crystal, system, functional, remark, bond distance of the new O–Ga bond in the final state [Å]
3/4-ML Cl-covered GaN(0001) (ML = one Cl per top Ga), "ligand transfer Cl* + Hacac → acac* + HCl, which hands acac to a top Ga atom (originally bonded to 3 N and 2 Cl), surface area of 1.05 nm² per cell", r²SCAN+rVV10, other bonds change too; the polar slab has an unscreened field, 2.02